Calculated properties

Within HSE06, a (11-20) slab of AlGaNP [P3m1, no. 156] (film 3.5 angstroms in thickness) is found to have an electron affinity χ of 2.75 eV.